Calculated properties

GaBAs₂ in P3m1, no. 156; HSE06; unit-cell parameter a 3.670 Å; c 6.184 Å; mass per unit volume 5.304 g/cc; average distance from each atom to its closest neighbor 2.182 Å; min. internuclear distance 2.082 Å
MgZn₂O₃ in Pm, no. 6, point defect Hg_Zn (site 4 of 4), on 1 of 16 sublattice sites; LDA (remark: doubtful: it includes the strain energy of another functional's geometry); substitutional energy 2.8 eV
YPdGe₂ in P2₁/m, no. 11; optPBE-vdW; mean density of states in a window of roughly ±0.2 eV centred on EF 0.349 states/eV per atom
TaNb2W4Mo in Pmmm, neutral W-on-Nb antisite, 32-atom cell, from the pure elements; HSE06 (remark: doubtful: it includes the strain energy of another functional's geometry); formation energy 0.0 eV
MnIn₂HfO₆ in R3, no. 146, neutral point defect Hf_Mn, calculated in a cell of 40 atoms; r2SCAN; total spin magnetic moment of the cell 15 μ_B; largest on-site spin moment 4.517 μ_B
Hg₃ZnSe₂Te₂ (112̄0) in R3m, no. 160, slab thickness = 4.4 Å; AM05; ionization potential 5.3 eV
FeSbSe in P2₁/c, no. 14, point defect Mn_Fe, on 1 of 12 sublattice sites; PBEsol; total spin magnetic moment of the cell 1 μ_B; largest on-site spin moment 0.989 μ_B
MgLa₄Zn in P4/mmm, no. 123, point defect Ca_Mg, on 1 of 4 sublattice sites; r2SCAN+D3(BJ)+SOC; substitutional energy 0.6 eV
LaCoGe₃ in I4mm, no. 107, point defect Ga_Ge (5-fold site), on 1 of 15 sublattice sites; r2SCAN; substitutional energy 0.0 eV
Ta3WMo2, (100) film, about 9 Å thick (on the ordered crystal's own axes), with Nb for the outermost Mo; PBEsol; average distance from each atom to its closest neighbor 2.724 Å; geometric thickness (center to center of the outermost atoms) 6.920 Å; nearest-neighbour separation between a substitutional atom and the host film 2.752 Å
Nb₁₁W in Immm, no. 71, neutral point defect V_Nb (site 3 of 5), calculated in a cell of 36 atoms; PBEsol; mean density of states in a window of roughly ±0.4 eV centred on EF 1.280 states/eV per atom
FrNiBr₃ in P6₃/mmc, no. 194, neutral point defect Frᵢ, calculated in a cell of 30 atoms; HSE06; calculated largest spacing between adjacent energy levels near the Fermi level 2.285 eV; calculated E_gap (HOMO-LUMO) 0.019 eV; total spin magnetic moment of the cell 11 μ_B; largest on-site spin moment 1.645 μ_B
YMnNi₄ in F4̄3m, no. 216, point defect La_Y, on 1 of 4 sublattice sites; r2SCAN+rVV10; mean density of states in a window of roughly ±0.4 eV centred on EF 0.702 states/eV per atom; spin polarisation near the Fermi level -50.20 %; total spin magnetic moment of the cell 22.6 μ_B; largest on-site spin moment 4.209 μ_B
Mg₂CdZn₂S₅ in I4̄m2, no. 119; r2SCAN+D3(BJ)-ATM; reciprocal of the direction-averaged inverse hole effective mass 0.593 m₀
Sr₂Au₄AgZn₃ in C222, no. 21, point defect Ni_Zn (5-fold site), on 1 of 9 sublattice sites; PBEsol; substitutional energy 0.7 eV
In₂Al₂N₃P (112̄0) in P3m1, no. 156, slab thickness = 6.8 Å; r2SCAN; γ_surf 0.5 J/m²
CaAuIn in Pnma, no. 62; LDA; calculated bandgap energy 0.0 eV
BaSr₂Ca₄ in P3m1, no. 156, neutral point defect V_Ba, 28 atoms per supercell, pure elements as reference; PBEsol; formation energy 1.0 eV
HfTiN2 in P63/mmc, (11-20) surface, 7.7 Å film; rev-vdW-DF2; calculated bandgap energy 0.0 eV
NbW4Mo in Amm2, (010) surface, 4.7 Å film; HSE06 (remark: doubtful: it includes the strain energy of another functional's geometry); γ_surf 3.9 J/m²
CePd₂In (101̄0) in P6₃/mmc, no. 194, slab thickness = 8.0 Å; PBEsol; γ_surf 1.5 J/m²
Ti₂W in P3̄m1, no. 164, point defect Ta_Ti, on 1 of 36 sublattice sites; r2SCAN; substitutional energy -0.1 eV
ZrTi₃Te₈ in R3̄m, no. 166; LDA (VWN); mean density of states in a window of roughly ±0.4 eV centred on EF 0.531 states/eV per atom
alpha-Zn₃V₂O₈, point defect Cu_V, on 1 of 4 sublattice sites; r2SCAN; unit-cell parameter a 6.061 Å; lattice parameter b 11.54 Å; c 8.287 Å; ⟨d⟩ from the doped site to its 4 NNs 1.835 Å; ΔV_atom/V_atom 0.681 %